DFT results

| Formula | Method | First reactant's reacting Hf–O bond length [angstrom] | MBO of the reacting Hf–O bond in reactant 1 | Hirshfeld charge of Hf in the first reactant [e] | R_H–I (reacting bond in reactant 2) [angstrom] | Second-reactant Mayer bond order for the H–I bond that undergoes reaction |
|---|---|---|---|---|---|---|
| the gas-phase protolysis Hf(CH3O)4 + HI → Hf(CH3O)3I + CH3OH | ωB97X-D3(BJ) | 1.93 | 0.98 | 0.88 | 1.61 | 0.99 |